First-principles data

Calculations on a free-standing (-111) film of 5 cation layers cut from monoclinic (P21/c) HfO2 (with 5 H2O taken up on each face per 44 Å² cell) with r2SCAN+rVV10 (remark: this method missed its lab check) yield an E_surf (mean of both faces, relative to the crystal and free H2O at 0 K) of -0.71 J m⁻² and an average adsorption energy E_ads per H2O molecule, referenced to the clean slab (negative if favourable) of -1.203 eV.

With HSE06 on r2SCAN+rVV10 geometries, we obtain for a free-standing (100) slab of polar orthorhombic (Pca21) Hf0.5Zr0.5O2 with 6 cation layers (+3% in-plane biaxial strain, no adsorbates, polar axis along [001], Hf and Zr on alternating planes) (remark: not checked against measurements; it may have no barrier to the lower form; only metastable) an E_surf (mean of both faces, relative to the equally strained crystal) of 1.62 J m⁻², a total energy minus that of the strain-free bulk P21/c structure of 609.3 meV per cation and an E_vac(P+ face) − E_vac(P− face) of 0.52 eV.

Calculations on an antipolar o-ZrO2 (001) film (Pbca, freestanding, 6 cation layers thick) (indexed using lattice parameters 10.1, 5.3 and 5.1 Å, applied biaxial strain of -3%, nothing adsorbed) with one-shot HSE06 on r2SCAN+rVV10 orbitals and geometries (remark: not checked against measurements) yield an E_surf (mean of both faces, relative to the equally strained crystal) of 1.67 J m⁻², a total energy minus that of the strain-free bulk P21/c structure of 573.5 meV per cation and a ΔE_bulk of the parent crystal at the same strain vs. the strain-free m-phase (P21/c) of 139.6 meV per cation.